At the r2SCAN meta-GGA level, LaCuRhGe2 (I-4m2, #119) shows a DOS within ~0.2 eV of E_F of 0.661 states/eV per atom. According to HSE12s, the RbAuTe(11-20) surface (P63/mmc, #194) (thickness t = 4.7 Å) has a valence band maximum below the vacuum level of 4.04 eV. According to HSE06 hybrid DFT, a (11-20) film of HgGeS (roughly 9 Å in thickness, outermost Ge sites occupied by Si) has a calculated electronic band gap of 0.87 eV. At the GGA-PBEsol level, the (001) surface of Li2TeS3 (P21/c) (7.7 Å film) shows an average nearest-neighbor distance ⟨d_NN⟩ of 2.407 Å, a slab thickness between the outermost nuclei of 5.919 Å and a shortest interatomic distance of 2.337 Å. At the HISS level, the Ga2V2O7(010) surface (C2/m, #12) (thickness t = 12.8 Å) (remark: doubtful) shows a valence band maximum below the vacuum level of 7.26 eV. According to HSE12, a (110) film of TaMn (with a thickness of about 13 Å) has a calculated electronic band gap of 0.00 eV. According to r2SCAN meta-GGA, the NbVMo3(010) surface (Cmcm, #63) (thickness t = 15.6 Å) has a DOS within ~0.2 eV of E_F of 0.750 states/eV per atom. According to r2SCAN meta-GGA, a neutral N interstitial in Pt2Pd9Cu (P4/mmm) (48-atom cell) has a DOS within ~0.4 eV of E_F of 1.358 states/eV per atom. At the GGA-PBEsol level, a Tl-for-Ga substitution (TlGa) (4-fold site) in Sr2Rh4ZnGa3 (C222, #21) (site fraction 1/9) shows a DOS within ~0.4 eV of E_F of 0.371 states/eV per atom. According to HSE06 hybrid DFT, HfTiPd4Al2 (P-6m2, #187) has a DOS within ~0.4 eV of E_F of 0.453 states/eV per atom. At the rev-vdW-DF2 level, ZrSn2TiTe8 (C2/m) shows a DOS within ~0.4 eV of E_F of 0.549 states/eV per atom and an excess enthalpy over a mechanical mixture of R-3m Zr3TiTe8 and R-3m Sn3TiTe8 of 11.11 meV atom⁻¹. According to GGA-PBEsol, a Co-for-Cu substitution (CoCu) in η-carbide-type Ti4Cu2O (site fraction 1/8) has a ΔE_sub of -0.57 eV.